According to r2SCAN meta-GGA, β-uranyl sulphate has a magnetic moment of 0.0 Bohr magnetons per atom.
At the HSE06+D3 level, In4CuSbF20 [P-1] (remark: the magnetic order is undecided) shows a magnetic moment of 0.1 Bohr magnetons per atom.
According to r2SCAN meta-GGA, Re3InN6 [P-62m] has a magnetic moment of 0.0 Bohr magnetons per atom.
At the r2SCAN meta-GGA level, DySe2 (dysprosium diselenide) [P4/nmm] (remark: 4f moments left out) shows a magnetic moment of 0.0 Bohr magnetons per atom.
At the DFT (PBEsol) level, MgNiGa [P4/nmm] shows a magnetic moment of 0.0 Bohr magnetons per atom.
At the r2SCAN meta-GGA level, InCdLiO3 [Imm2] shows a magnetic moment of 0.0 Bohr magnetons per atom.
According to r²SCAN+rVV10, Ta2Hf4K2N9 [C2/m] has a magnetic moment of 0.0 Bohr magnetons per atom.
At the r2SCAN meta-GGA level, Pa2Yb2O7 [Fd-3m] (remark: the magnetic order is undecided) shows a magnetic moment of 0.2 Bohr magnetons per atom.